Ag2Bi2SeS3 (space group R-3m) by PET-OMat-S (machine-learned potential) (remark: doubtful: the cell and its end members may not have kept one structure) -> AgBiSe2–AgBiS2 mixing energy (R-3m endmembers as reference) 6.871 meV/atom